Computed values

formula & space group & method & remark & heat of formation [eV/atom] & lab value \\
\hline
AgSn$_2$ & Pnnm & DFT-PBEsol & - & 0.1 & - \\
ordered Cs$_{0.5}$Li$_{0.5}$CuBr$_2$ & I222 & vdW-DF3-opt1 & - & -1.2 & - \\
HfVGa & Imma & DFT-HSE06 & - & -0.4 & - \\
ordered InSn$_{0.5}$Ge$_{0.5}$Te$_3$ & P31m & HSE06+D3(BJ) & - & -0.2 & - \\
Cr$_3$Si & Pm$\bar{3}$n & SevenNet-0 (machine-learned potential) & - & -0.4 & formation enthalpy = -138.1 kJ/mol, or -0.3578 eV/atom (A15) \\
RbZnSbCl$_6$ & P312 & DFT-r2SCAN & - & -1.4 & - \\
Ti4GaGe & P4/mmm & DFT (LDA) & doubtful: it includes the strain energy of another functional's geometry & -0.5 & - \\
KTlS & P2$_1$/m & PBEsol+D3(BJ) & - & -0.8 & - \\
Mg$_4$CdZnO$_6$ & Pm & mBEEF & - & -2.3 & - \\
Ti2SiPTe2 & P-4m2 & DFT (LDA) & doubtful: it includes the strain energy of another functional's geometry & -0.8 & - \\
TaTiSi$_4$ & Amm2 & TM & - & -0.6 & - \\
AlB$_4$N$_5$ & Imm2 & DFT (LDA) & doubtful: it includes the strain energy of another functional's geometry & -1.4 & - \\
SrBiO3 & R3 & DFT-PBEsol & - & -1.9 & - \\
TiPdZn$_2$ & F$\bar{4}$3m & vdW-DF & - & -0.4 & - \\
TiTaWCu & F$\bar{4}$3m & PET-MAD-S 1.6 (machine-learned potential) & - & 0.1 & - \\
ordered AgGe$_{0.5}$Si$_{0.5}$Te$_2$ & Fmm2 & rMS-RPBEl & - & 0.0 & - \\
LiNbS$_3$ & R3c & BLYP & doubtful: it includes the strain energy of another functional's geometry & -1.0 & - \\
ordered Al$_{0.25}$Ga$_{0.75}$P & P3m1 & DFT-PBEsol & - & -0.4 & - \\
InScAu$_2$Si$_2$ & P$\bar{6}$m2 & RPA@r2SCAN & - & -0.4 & - \\
Pd$_6$InSn & Fm$\bar{3}$m & rev-vdW-DF2 & doubtful: it includes the strain energy of another functional's geometry & -0.4 & - \\
ordered Hg$_{0.25}$Cd$_{0.75}$S$_{0.5}$Se$_{0.5}$ & Pmm2 & BLYP & doubtful: it includes the strain energy of another functional's geometry & -0.5 & - \\
SnGe6C & R3m & DFT-HSE06 & - & 0.3 & - \\
TlMgGaCl6 & P312 & r2SCAN+SOC & - & -1.5 & - \\
MnOsAl & P4/nmm & WC & doubtful: it includes the strain energy of another functional's geometry & -0.2 & - \\
CuNiSb & F$\bar{4}$3m & DFT-PBEsol & - & -0.1 & - \\
Ti$_2$MoAl & P4/mmm & DFT-HSE06 & - & -0.4 & - \\
AuCd$_2$AlSe$_4$ & I$\bar{4}$2m & r2SCAN+D3(BJ) & - & -0.6 & - \\
FrPtCl6 & R-3m & optB88-vdW & doubtful: it includes the strain energy of another functional's geometry & -1.0 & - \\
Cd3Mn3S2Se4 & P-3m1 & DFT-r2SCAN & not the ground state & -0.8 & - \\
Hf2ZrTiN4 & Pmmm & DFT-r2SCAN & - & -2.0 & - \\
WTiSiC$_3$ & P3m1 & DFT-PBEsol & - & 0.1 & - \\
NaCaLaF$_6$ & P3 & DFT-r2SCAN & - & -4.1 & - \\